| crystal | space group | case | theory | remark | result |
|---|---|---|---|---|---|
| Nb6IrSn | Pm-3, No. 200 | Sb substituting for Sn, on 1 of 4 sublattice sites | hybrid DFT (HSE06) | - | electronic density of states near the Fermi level (within about 0.4 eV) 0.791 states/eV per atom |
| ordered IrAsTe0.25Se0.75 | R3, No. 146 | - | SCAN0 | doubtful: it includes the strain energy of another functional's geometry | ΔH_mix relative to IrAsTe (P213) and IrAsSe (P213) 23.34 meV per atom |